Calculated properties

NiCo6In (P4/mmm) by MACE-MPA-0 (machine-learned potential) -> elastic modulus C44 104.6 GPa, Poisson's ratio (Voigt–Reuss–Hill average) 0.312, longitudinal sound speed in the polycrystalline material 5.440 km s⁻¹, isotropic aggregate V_S 2.843 km s⁻¹, θ_D^el 412.5 K
In2TeSe (P-6m2) by PET-OMat-S+D3(BJ) (machine-learned potential) -> mean atomic volume 32.4 Å³ per atom
Ba2IrNiO6 (Fm-3m) by DFT-PBEsol -> bulk modulus K 149 GPa
KSbF6 (R-3), cell parameters taken from KUF6 by DFT-PBEsol -> average nearest-neighbor distance 2.034 Å, average of the 6 shortest interatomic distances from the Sb site 1.908 Å